Calculated properties

* Al4TeSe2S [P3m1], +1.5% biaxial (0001) strain at constant perpendicular cell length: PBE+D2 strain energy 4.153 meV per atom, mean biaxial stress (tension positive) 1.707 GPa
* Sn2Cu3Ag3 [Pm], (001) in-plane biaxial strain of -1.5%: PET-OMAD-S (machine-learned potential) strain energy 2.632 meV per atom, mean biaxial stress (tension positive) -1.778 GPa
* cubic Cs3AlF6 [Fm-3m], +2% uniaxial strain along [111]: DFT-PBEsol strain energy 0.187 meV per atom, applied uniaxial stress (σ > 0 for tension) 0.072 GPa
* Ge2SSe [Pmn21], +2.4% biaxial strain in the (010) plane, other dimensions held: rev-vdW-DF2 strain energy 6.999 meV per atom, mean biaxial stress (tension positive) 2.108 GPa
* GaAl2N3 [Cm], +3% uniaxial strain along [100]: DFT-PBE strain energy 8.476 meV per atom, applied uniaxial stress (σ > 0 for tension) 8.306 GPa
* SnHf4GeSi2O16 [P-4m2], under uniaxial strain of -0.8% in the [001] direction: DFT-PBEsol strain energy 0.818 meV per atom, applied uniaxial stress (σ > 0 for tension) -2.752 GPa
* InB3P4 [P-43m], under uniaxial strain of +2.4% in the [111] direction: DFT-PBE strain energy 5.427 meV per atom, applied uniaxial stress (σ > 0 for tension) 4.865 GPa
* Nb3Ta3Ti2C4 [P3m1], under uniaxial strain of -1% in the [0001] direction: PET-OMat-S (machine-learned potential) strain energy 1.456 meV per atom, applied uniaxial stress (σ > 0 for tension) -3.408 GPa